## cubic WRb$_2$Br$_6$(1 1 1) [Fm$\bar{3}$m, no. 225], thickness t = 6.0 Å
optB88-vdW results
work function φ: 4.40 eV

## tetragonal GaPdMg(1 0 0) [I4mm, no. 107], thickness t = 8.1 Å
WC results
work function φ: 3.60 eV

## orthorhombic Ni$_3$CoSi$_4$(0 1 0) [Pmc2$_1$, no. 26], thickness t = 11.3 Å
r2SCAN results
work function φ: 4.34 eV

## rhombohedral Al$_4$Ir$_3$(0001) [R$\bar{3}$m, no. 166], thickness t = 13.5 Å
r2SCAN results
work function φ: 4.55 eV

## tetragonal AlZn$_4$La$_5$(1 1 0) [P4/mmm, no. 123], thickness t = 10.4 Å
HSE06 results
work function φ: 2.91 eV

## rhombohedral Au$_6$SrSi(10$\bar{1}$0) [R$\bar{3}$m, no. 166], thickness t = 7.7 Å
HSE06 results
work function φ: 4.19 eV

## Pt3Sn4 [C2/m], (110) surface, 8.0 Å film
r2SCAN results
work function φ: 4.62 eV

## orthorhombic ZrGe$_3$(0 0 1) [Cmcm, no. 63], thickness t = 11.5 Å
PBEsol+D3(BJ) results
work function φ: 4.36 eV